Calculated properties

Within r2SCAN+rVV10, a single W adatom on one layer of pseudomorphic Zn on Cu(100) (remark: this method missed its lab check on metal adatoms; the adatom is metastable, as it's lower once it enters or rearranges the surface; functionals disagree on its spin; the added element's arrangement is assumed) is found to have an adsorption energy from the free atom (negative if bound) of -3.100 eV.